{"compound": "barium-doped HfO2 in the polar Pca2_1 phase, Ba on 3.12% of cation sites with compensating V_O on 1.56% of O sites", "system": "zero external stress, one Hf31BaO63 SQS supercell, one domain, index 1 for the long axis and 3 for the polar axis, pointing along P relative to fluorite", "method": "DFT-HSE06", "remark": "not checked against measurements", "C11 [GPa]": 354, "C22 [GPa]": 385, "C33 [GPa]": 388, "C23 [GPa]": 122, "C13 [GPa]": 99, "C12 [GPa]": 130}
{"compound": "Pca2₁ HfO2 with Lu on 3.12% and Nb on 3.12% of the cation sites", "system": "zero external stress, one Hf30LuNbO64 SQS supercell, one domain, index 1 for the long axis and 3 for the polar axis, pointing along P relative to fluorite", "method": "DFT-HSE06", "remark": "not checked against measurements", "C11 [GPa]": 366, "C22 [GPa]": 417, "C33 [GPa]": 409, "C23 [GPa]": 132, "C13 [GPa]": 103, "C12 [GPa]": 139}
{"compound": "strontium-doped Hf0.5Zr0.5O2 in the polar Pca2_1 phase, Sr on 3.12% of cation sites with compensating V_O on 1.56% of O sites", "system": "(111) film, -1% biaxial strain, Zr16Hf15SrO63 SQS cell, single domain, axis 1 = long axis, axis 3 ∥ P (fluorite reference)", "method": "r2SCAN+rVV10", "remark": "not checked against measurements", "C11 [GPa]": 398, "C22 [GPa]": 382, "C33 [GPa]": 373, "C23 [GPa]": 126, "C13 [GPa]": 124, "C12 [GPa]": 158}
{"compound": "Mg and Hf co-doped wurtzite Al0.75Sc0.25N (2.08% and 2.08% of cation sites, respectively)", "system": "fully relaxed, single Al34Sc12HfMgN48 SQS, single domain", "method": "DFT-PBEsol", "remark": "not checked against measurements", "C11 [GPa]": 304, "C12 [GPa]": 144, "C13 [GPa]": 128, "C33 [GPa]": 217, "C44 [GPa]": 96}
{"compound": "Ca and Si co-doped wurtzite AlN (16.7% and 16.7% of cation sites, respectively)", "system": "(0001) film, equibiaxial strain +2%, one SQS realization (Al32Ca8Si8N48), single polarization domain", "method": "DFT-r2SCAN", "remark": "not checked against measurements", "C11 [GPa]": 281, "C12 [GPa]": 104, "C13 [GPa]": 96, "C33 [GPa]": 263, "C44 [GPa]": 100}
{"compound": "Ge-doped polar orthorhombic (Pca2_1) ZrO2 with Ge on 3.12% of the cation sites and uncompensated vacancies on 3.12% of the O sites", "system": "zero external stress, one Zr31GeO62 SQS supercell, one domain, index 1 for the long axis and 3 for the polar axis, pointing along P relative to fluorite", "method": "DFT-r2SCAN", "remark": "not checked against measurements", "C11 [GPa]": 326, "C22 [GPa]": 350, "C33 [GPa]": 344, "C23 [GPa]": 117, "C13 [GPa]": 97, "C12 [GPa]": 126}
{"compound": "wurtzite-structure AlN with 16.7% of its cation sites occupied by Sc", "system": "(0001) film, equibiaxial strain -2%, one SQS realization (Al40Sc8N48), single polarization domain", "method": "DFT (LDA)", "remark": "not checked against measurements", "C11 [GPa]": 370, "C12 [GPa]": 172, "C13 [GPa]": 136, "C33 [GPa]": 329, "C44 [GPa]": 93}
{"compound": "Pca2_1 ZrO2:(Al,Y) with 3.12% Al and 3.12% Y on the cation sublattice and 1.56% charge-compensating V_O on the O sublattice", "system": "zero external stress, one Zr30AlYO63 SQS supercell, one domain, index 1 for the long axis and 3 for the polar axis, pointing along P relative to fluorite", "method": "r2SCAN+rVV10", "remark": "not checked against measurements", "C11 [GPa]": 333, "C22 [GPa]": 376, "C33 [GPa]": 373, "C23 [GPa]": 126, "C13 [GPa]": 102, "C12 [GPa]": 133}
{"compound": "wurtzite Al0.75Sc0.25N co-doped with Hf on 2.08% of cation sites and C on 2.08% of anion sites", "system": "fully relaxed, single Al35Sc12HfCN47 SQS, single domain", "method": "DFT-r2SCAN", "remark": "not checked against measurements", "C11 [GPa]": 327, "C12 [GPa]": 147, "C13 [GPa]": 127, "C33 [GPa]": 237, "C44 [GPa]": 106}
{"compound": "wurtzite Zn0.67Mg0.33O with Sr on 4.17% of the cation sites", "system": "stress-free, one quasi-random Zn30Mg16Sr2O48 cell, single domain", "method": "r2SCAN+rVV10", "remark": "not checked against measurements", "C11 [GPa]": 196, "C12 [GPa]": 119, "C13 [GPa]": 106, "C33 [GPa]": 179, "C44 [GPa]": 40}
{"compound": "wurtzite-structure GaN with 4.17% of its cation sites occupied by Yb", "system": "fully relaxed, single Ga46Yb2N48 SQS, single domain", "method": "r2SCAN+rVV10", "remark": "not checked against measurements", "C11 [GPa]": 345, "C12 [GPa]": 136, "C13 [GPa]": 105, "C33 [GPa]": 372, "C44 [GPa]": 91}
{"compound": "Mg and Zr co-doped wurtzite AlN (8.33% and 8.33% of cation sites, respectively)", "system": "(0001) film, equibiaxial strain +3%, one SQS realization (Al40Mg4Zr4N48), single polarization domain", "method": "DFT (LDA)", "remark": "not checked against measurements", "C11 [GPa]": 306, "C12 [GPa]": 114, "C13 [GPa]": 120, "C33 [GPa]": 193, "C44 [GPa]": 118}
{"compound": "strontium-doped ZrO2 in the polar Pca2_1 phase, Sr on 3.12% of cation sites with compensating V_O on 1.56% of O sites", "system": "(001) film, +3% biaxial strain, Zr31SrO63 SQS cell, single domain, axis 1 = long axis, axis 3 ∥ P (fluorite reference)", "method": "r2SCAN+rVV10", "remark": "not checked against measurements", "C11 [GPa]": 145, "C22 [GPa]": 313, "C33 [GPa]": 312, "C23 [GPa]": 92, "C13 [GPa]": 42, "C12 [GPa]": 20}
{"compound": "wurtzite GaN with In on 16.7% of the cation sites", "system": "(0001) film at +3% biaxial strain, one quasi-random Ga40In8N48 cell, single domain", "method": "DFT-r2SCAN", "remark": "not checked against measurements", "C11 [GPa]": 280, "C12 [GPa]": 86, "C13 [GPa]": 85, "C33 [GPa]": 301, "C44 [GPa]": 91}
{"compound": "Ti-substituted Pca2₁ Hf0.5Zr0.5O2, 6.25% of cation sites", "system": "(111) film, +1% biaxial strain, Hf15Zr15Ti2O64 SQS cell, single domain, axis 1 = long axis, axis 3 ∥ P (fluorite reference)", "method": "DFT-PBEsol", "remark": "not checked against measurements", "C11 [GPa]": 277, "C22 [GPa]": 357, "C33 [GPa]": 355, "C23 [GPa]": 106, "C13 [GPa]": 68, "C12 [GPa]": 95}
{"compound": "Pca2₁ Hf0.5Zr0.5O2 with an uncompensated oxygen-vacancy concentration of 1.56% of the O sublattice", "system": "(001) film, 0% biaxial strain, Hf16Zr16O63 SQS cell, single domain, axis 1 = long axis, axis 3 ∥ P (fluorite reference)", "method": "DFT-r2SCAN", "remark": "not checked against measurements", "C11 [GPa]": 371, "C22 [GPa]": 395, "C33 [GPa]": 379, "C23 [GPa]": 126, "C13 [GPa]": 108, "C12 [GPa]": 144}
{"compound": "polar orthorhombic (Pca21) Hf0.5Zr0.5O2", "system": "(011) film at +1% biaxial strain, one quasi-random Hf16Zr16O64 cell, single domain, axis 1 the long one and 3 along the polarization as counted from fluorite", "method": "r2SCAN+rVV10", "remark": "not checked against measurements", "C11 [GPa]": 352, "C22 [GPa]": 387, "C33 [GPa]": 381, "C23 [GPa]": 122, "C13 [GPa]": 97, "C12 [GPa]": 132}
{"compound": "polar orthorhombic (Pca21) ZrO2 with La on 6.25% of the cation sites and compensating vacancies on 1.56% of the O sites", "system": "(111) film at -1% biaxial strain, one quasi-random Zr30La2O63 cell, single domain, axis 1 the long one and 3 along the polarization as counted from fluorite", "method": "r2SCAN+rVV10", "remark": "not checked against measurements", "C11 [GPa]": 363, "C22 [GPa]": 355, "C33 [GPa]": 355, "C23 [GPa]": 123, "C13 [GPa]": 118, "C12 [GPa]": 147}
{"compound": "Mg and Hf co-doped wurtzite GaN (16.7% and 16.7% of cation sites, respectively)", "system": "fully relaxed, single Ga32Mg8Hf8N48 SQS, single domain", "method": "DFT (LDA)", "remark": "not checked against measurements", "C11 [GPa]": 288, "C12 [GPa]": 135, "C13 [GPa]": 116, "C33 [GPa]": 251, "C44 [GPa]": 77}
{"compound": "wurtzite GaN", "system": "(0001) film at +2% biaxial strain, single domain", "method": "DFT-PBEsol", "remark": "not checked against measurements", "C11 [GPa]": 310, "C12 [GPa]": 98, "C13 [GPa]": 84, "C33 [GPa]": 343, "C44 [GPa]": 94}
{"compound": "wurtzite GaN with As on 8.33% of the anion sites", "system": "stress-free, Ga48N44As4 cell, single domain", "method": "r2SCAN+rVV10", "remark": "not checked against measurements", "C11 [GPa]": 327, "C12 [GPa]": 123, "C13 [GPa]": 88, "C33 [GPa]": 367, "C44 [GPa]": 88}
{"compound": "polar orthorhombic (Pca21) HfO2 with Sc on 3.12% of the cation sites and Nb on 3.12% of the cation sites", "system": "stress-free, one quasi-random Hf30ScNbO64 cell, single domain, axis 1 the long one and 3 along the polarization as counted from fluorite", "method": "DFT-r2SCAN", "remark": "not checked against measurements", "C11 [GPa]": 378, "C22 [GPa]": 413, "C33 [GPa]": 406, "C23 [GPa]": 131, "C13 [GPa]": 107, "C12 [GPa]": 143}
{"compound": "wurtzite AlN with Mg on 16.7% of the cation sites and Zr on 16.7% of the cation sites", "system": "stress-free, one quasi-random Al32Mg8Zr8N48 cell, single domain", "method": "r2SCAN+rVV10", "remark": "not checked against measurements", "C11 [GPa]": 306, "C12 [GPa]": 140, "C13 [GPa]": 122, "C33 [GPa]": 233, "C44 [GPa]": 98}
{"compound": "polar orthorhombic (Pca21) HfO2 with Ca on 3.12% of the cation sites and compensating vacancies on 1.56% of the O sites", "system": "(111) film at -1% biaxial strain, one quasi-random Hf31CaO63 cell, single domain, axis 1 the long one and 3 along the polarization as counted from fluorite", "method": "DFT-PBEsol", "remark": "not checked against measurements", "C11 [GPa]": 399, "C22 [GPa]": 389, "C33 [GPa]": 383, "C23 [GPa]": 133, "C13 [GPa]": 129, "C12 [GPa]": 162}